DFT results

When a sheet of GeBi2S2Te2 (+0.8% uniaxial strain in its plane, at right angles to a shortest lattice vector) is calculated with PET-OMat-S (machine-learned potential), the strain energy per atom is 0.195 meV/atom and the 2D uniaxial stress σ (positive in tension) is 0.383 N/m.